With PBEsol, we obtain for Pt_Sn in D019 Ti3Sn (P6_3/mmc) (doped with 5.56% platinum) (remark: doubtful: the average over energy may be far from the value at the Fermi level itself, and can even change the other way) a DOS within ~0.4 eV of EF of 1.205 states/eV per atom.